Task: estimate the LAK on r2SCAN geometries result for a Ga atom (bonded to 4 O; 3.92 Å from the defect) at an O vacancy holding one H (charge +1; as H on metal; the missing O was bonded to 1 In, 1 Ga and 1 Zn; nearest metals Zn at 1.8 Å, Ga at 2.2 Å, In at 2.2 Å, Ga at 3.2 Å and Zn at 3.7 Å) in amorphous InGaZnO4 of low density (4.75 g/cm³) (remark: such values missed their lab check; a learned potential made the glass).
Answer: ⁷¹Ga quadrupole coupling constant (C_Q) 29.5 MHz

Task: estimate the LAK on r2SCAN geometries result for a Ga atom (bonded to 6 O; to 5 O without the defect; 3.68 Å from the defect) at an O vacancy (charge +2; the missing O was bonded to 3 Ga; nearest metals Ga at 1.7 Å, Ga at 2.0 Å, Ga at 2.0 Å, Ga at 3.0 Å and Ga at 3.5 Å) in am-Ga2O3 (remark: such values missed their lab check; a learned potential made the glass; includes a lasting rearrangement of the glass).
Answer: ⁷¹Ga quadrupole coupling constant (C_Q) -24.3 MHz